DFT results

1. rhombohedral B$_{13}$C$_{2}$(01$\bar{1}$2) on a hexagonal GaN(11$\bar{2}$0) substrate: r2SCAN+rVV10 (remark: this method failed a lab check: work of separation) work of separation (WoS) 3.96 J m⁻²
2. tetragonal zirconia-type ZrO$_{2}$(101) with a Ru(0001) overlayer: r2SCAN+rVV10 (remark: this method failed a lab check: a work of adhesion's change between two substrates) interfacial cleavage energy 1.72 J m⁻², W$_{ad}$ (capped at 2γ_metal) 1.72 J m⁻², contact angle 118 degrees
3. Mg-ended KMgF$_{3}$(001) with a Sb(0001) overlayer: r2SCAN+rVV10 (remark: this method failed a lab check: a work of adhesion's change between two substrates) interfacial cleavage energy 0.24 J m⁻², W$_{ad}$ (capped at 2γ_metal) 0.24 J m⁻², contact angle 101 degrees
4. a-La$_{0.9}$Ti$_{0.1}$O$_{1.55}$ on top of 4H-SiC: r2SCAN with hybrid band edges (remark: a learned potential made the glass; this method failed a lab check: barrier for electrons) conduction band step from the semiconductor to the insulator 0.043 eV
5. cubic TiC(100) on a monoclinic HfZrO$_{4}$(001) [ferroelectric hafnia (100)] substrate: r2SCAN+rVV10 shortest interfacial contact distance 1.94 Å, dipole-induced potential shift at the interface -0.77 eV
6. largely disordered BePt/a-HfO$_{2}$ interface, with 7 O/nm² at the interface: r2SCAN with HSE06 band edges (remark: a learned potential made the glass; doubtful) p-type Schottky barrier height 2.787 eV
7. Sn0.125Si0.875–Ge0.90625Si0.09375 heterointerface on Ge0.90625Si0.09375(001): HSE06+SOC conduction band step from the first layer to the second layer 0.476 eV, valence band step from the second layer to the first layer -0.350 eV, theoretical band gap E$_{g}$ of the first layer 0.685 eV, theoretical band gap E$_{g}$ of the second layer 0.811 eV
8. β-Al0.5In0.25Ga1.25O3/β-Al0.25Ga1.75O3 on β-In0.25Ga1.75O3(001): a dielectric-dependent hybrid+SOC (remark: this method failed a lab check: barrier for holes) valence band step from the second layer to the first layer 0.033 eV
9. cubic SiC$_{2}$N$_{4}$(100) (distorted by relaxation) on a tetragonal WSi$_{2}$(001) substrate: r2SCAN+rVV10 (remark: this method missed its lab check) optical permittivity ε$_{opt}$ of the film material (bulk crystal, along the film normal) 2.49
10. β-Ga$_{2}$O$_{3}$(100) covered by NbPd$_{3}$: r2SCAN interface energy E$_{int}$ 0.42 J m⁻²
11. Mg$_{0.875}$Zn$_{0.125}$S–Mg$_{0.6875}$Cd$_{0.3125}$S heterointerface on ZnSe(001): HSE06+SOC conduction band step from the first layer to the second layer -0.499 eV, valence band step from the second layer to the first layer -0.230 eV, theoretical band gap E$_{g}$ of the first layer 4.255 eV, theoretical band gap E$_{g}$ of the second layer 3.525 eV
12. P4/nmm NaMgAs(001) on P63mc BeO(10-10): r2SCAN+rVV10 work of separation (WoS) 0.81 J m⁻², shortest interfacial contact distance 2.19 Å, dipole-induced potential shift at the interface -1.22 eV
13. ZnS(001) covered by RhAs: r2SCAN interface energy E$_{int}$ 1.27 J m⁻²
14. LaAlO$_{3}$(11$\bar{2}$0) with a Pd(001) overlayer: r2SCAN+rVV10 with HSE06 band edges n-type Schottky barrier height 2.20 eV
15. a-Ta$_{0.9}$Ca$_{0.1}$O$_{2.35}$ on top of SiGe$_{3}$: dielectric-dependent PBE0 (remark: a learned potential made the glass; this method failed its lab check) theoretical E$_{g}$,ins 5.727 eV
16. rhombohedral MgCN$_{2}$(01$\bar{1}$2)/trigonal CaCd$_{2}$P$_{2}$(10$\bar{1}$1) heterostructure: r2SCAN+rVV10 with HSE06 band edges valence band step from the substrate to the film -2.25 eV, conduction band step from the substrate to the film 1.16 eV
17. SiGe(110) covered by CoSi: r2SCAN interface energy E$_{int}$ 1.68 J m⁻²
18. Ge(110) covered by TaPd$_{3}$: r2SCAN with HSE06 band edges (remark: this method failed its lab check) n-type Schottky barrier height 0.51 eV, p-type Schottky barrier height 0.14 eV
19. crystalline Zr3MoC4 on amorphous HfO2 with 4.5 O/nm² between them: r2SCAN (remark: a learned potential made the glass; this method failed its lab check) Φ$_{m}$,eff 3.579 eV
20. orthorhombic SrH$_{2}$(100) on a tetragonal BaWO$_{4}$(112) substrate: r2SCAN+rVV10 work of separation (WoS) 0.97 J m⁻², shortest interfacial contact distance 2.00 Å, dipole-induced potential shift at the interface 0.54 eV
21. crystalline HfTaC$_{2}$/a-HfSiO$_{4}$ interface, with 4.5 O/nm² at the interface: r2SCAN (remark: a learned potential made the glass) work function of the metal surface exposed by separating the interface 4.667 eV
22. AlN(10$\bar{1}$0) with a CoAl(110) overlayer: r2SCAN+rVV10 with HSE06 band edges n-type Schottky barrier height 3.01 eV
23. orthorhombic Y$_{3}$TaO$_{7}$(110) on a cubic CeO$_{2}$(111) substrate: r2SCAN+rVV10 work of separation (WoS) 2.31 J m⁻², shortest interfacial contact distance 2.18 Å, dipole-induced potential shift at the interface -0.52 eV
24. Si(001) covered by Y$_{5}$Si$_{3}$, with H segregated at the interface: r2SCAN interface energy E$_{int}$ 0.27 J m⁻²
25. cubic Li$_{2}$Te(111) on a tetragonal AlGaAs$_{2}$(100) [zincblende (110)] substrate: r2SCAN+rVV10 work of separation (WoS) 0.43 J m⁻², shortest interfacial contact distance 2.47 Å, dipole-induced potential shift at the interface -1.48 eV
26. KNbO3/LaScO3 on NdScO3(001): a dielectric-dependent hybrid+SOC valence band step from the second layer to the first layer 0.172 eV, theoretical band gap E$_{g}$ of the first layer 2.856 eV, theoretical band gap E$_{g}$ of the second layer 6.184 eV
27. B1 MgO(100) on a face-centered cubic Pt(100) substrate: r2SCAN+rVV10 (remark: this method missed its lab check) out-of-plane static permittivity of the film's bulk crystal 9.38, optical permittivity ε$_{opt}$ of the film material (bulk crystal, along the film normal) 3.01
28. Al3In on amorphous HfSiO4: r2SCAN (remark: a learned potential made the glass; this method failed a lab check: effective work function on HfO₂) Φ$_{m}$,eff 3.922 eV
29. tetragonal CdGeAs$_{2}$(101)/tetragonal AgGaSe$_{2}$(101) heterostructure, lattice match 2: r2SCAN+rVV10 with dielectric-dependent hybrid r2SCAN band edges (remark: this method missed its lab check) valence band step from the substrate to the film 0.49 eV, conduction band step from the substrate to the film -0.66 eV
30. (0001)-oriented Ti$_{5}$Si$_{3}$ contact on (111)-oriented silicon, with aluminum substituted for silicon at the interface, at a coverage of 1.95 × 10¹⁴ atoms cm⁻²: r2SCAN (remark: another sort of site lies lower; the contact is strongly strained; an idealized interface; this method failed its lab check) solute segregation energy ΔE$_{seg}$ referenced to a bulk-like site in Si -1.24 eV, segregation energy E$_{seg}$ from the Ti$_{5}$Si$_{3}$ interior -1.31 eV, partitioning energy (bulk Ti$_{5}$Si$_{3}$ minus bulk Si) 0.07 eV
31. Pt(100)/MoSSe monolayer (S side down) junction: r2SCAN+rVV10 unrelaxed work of adhesion 1.697 J m⁻², sheet-to-surface distance 2.219 Å, work function Φ of the contact 5.824 eV, ΔE$_{vac}$ on adding the sheet -1.401 eV
32. Ga$_{2}$AsSb(001) covered by ErSb: r2SCAN with HSE06 band edges (remark: this method failed a lab check: a barrier's change between two contacts on one III–V crystal; this method failed a lab check: a barrier's change between two nitrides or other such compounds on Si or Ge; 4f levels left out) n-type Schottky barrier height 0.46 eV, p-type Schottky barrier height -0.05 eV